DFT results

Calculations on Ni3AlRh4Mo8 (space group No. 139) with PET-OMat-S (machine-learned potential) yield an average volume per atom of 14.2 A^3/atom.